First-principles data

Within DD-RSH-CAM, 6H-SiC is found to have a theoretical widest gap near the Fermi level of 3.196 eV and a theoretical gap between filled and empty levels of 3.196 eV. As measured, it has a band gap of 3.05 eV (6H, approximate). Cs2HfF4Cl2 [C2/m] was studied in HSE12, where its theoretical widest gap near the Fermi level equals 7.751 eV and its theoretical gap between filled and empty levels equals 7.751 eV. Mg2C3 [C2/m] was studied in mTASK, where its theoretical widest gap near the Fermi level equals 2.301 eV and its theoretical gap between filled and empty levels equals 2.301 eV. Within PBEsol, a Zn atom occupying an In lattice site in Ba2InGa3Ge4 [P-4m2] (substituted fraction x = 1/4) is found to have a density of states within about 0.4 eV of the Fermi level of 0.335 states/eV per atom. Within TPSS, Rb2PtH6 (110) [Fm-3m] (8.9-Å-thick slab) (remark: doubtful: it includes the strain energy of another functional's geometry) is found to have a surface energy of 0.17 J/m2. Within MACE-MPA-0 (machine-learned potential), BaPb3Cu4Te8 [I4mm] is found to have a highest zone-centre vibration of the computed cell of 157.9 cm⁻¹. A neutral vacancy on the Cs sublattice (site 2 of 2) in ordered Cs0.75K0.25Cl [Cmmm] (32-atom supercell, referenced to the pure elements) was studied in LDA, where its formation energy equals 5.93 eV. MgGa2Te4 [R-3m] was studied in rVV10, where its bulk modulus equals 29 GPa. A Pt atom occupying a Cu lattice site in ScCuGa2 [Cmcm] (substituted fraction x = 1/8) was studied in PET-OMAD-S (machine-learned potential), where its substitution energy equals -1.55 eV. Within r2SCAN, a Bi atom occupying a Be lattice site in B3 BeS (substituted fraction x = 1/16) (remark: doubtful: the moment doesn't fit the electron count, so bands are partly filled on this k-mesh) is found to have a net spin moment of the cell of 0.774 μB and a largest spin moment on one atom of 0.191 μB. Within HSE06, TlI3 (010) [Pnma] (6.2-Å-thick slab) is found to have an electron affinity of 3.97 eV. Within PBEsol+DMFT, TaNb2Co9 [R-3m] is found to have a theoretical band gap of 0.00 eV. Within LC-ωPBE, a Ga atom occupying a Zn lattice site in ZnAl2Se4 [P-42m] (substituted fraction x = 1/8) is found to have a theoretical gap between filled and empty levels of 4.647 eV, a net spin moment of the cell of 1 μB and a largest spin moment on one atom of 0.297 μB. Within optPBE-vdW, HgZn4SSe4 [F222] is found to have a median energy of the optical transitions of 4.209 eV. La2Rh2Au [Cmmm] was studied in BEEF-vdW, where its density of states within about 0.4 eV of the Fermi level equals 0.641 states/eV per atom. The (100) surface of CaPtGe [Imm2] (4.3 Å film) was studied in HSE06, where its theoretical band gap equals 0.00 eV. Within r2SCAN, Zr substituting for Ti in Ti2Si3 [P63/mmc] (1 in 16) is found to have a lattice constant a of 3.584 Å, a lattice constant c of 15.00 Å, a mean distance from the doped site to its 7 nearest neighbours of 2.717 Å and a change in volume per atom of 0.835 %. Within HSE06, a (100) film of Ir3Co (about 8 Å thick, with Fe for the outermost Co) (remark: doubtful) is found to have a net magnetic moment of 0.94 μB/atom. Within AM05, Ti3In (110) [Fm-3m] (4.6-Å-thick slab) (remark: doubtful: the cells may differ in a second way, such as a distortion that only some of them made, so their differences needn't come from the stated change) is found to have a net magnetic moment of 0.00 μB/atom. Within SevenNet-0 (machine-learned potential), La4Zn2In [R-3m] is found to have a volume of 31.2 Å³/atom. Nb4CrN5 [I4/m] was studied in PBEsol, where its volume equals 10.2 Å³/atom. Within PBEsol, CdZn3Se2Te2 [Amm2] is found to have a shear modulus (Hill average) of 21.94 GPa, a Young's modulus (Hill average) of 57.87 GPa and a Poisson's ratio (Hill average) of 0.319. rorisite (CaFCl) (at a (001) biaxial strain of +1.2%) was studied in GW (G0W0@r²SCAN), where its theoretical widest gap near the Fermi level equals 9.145 eV and its theoretical gap between filled and empty levels equals 9.145 eV. The (110) surface of Y2ZnAl [Fm-3m] (10.0 Å film) was studied in vdW-DF-C09, where its work function equals 3.05 eV.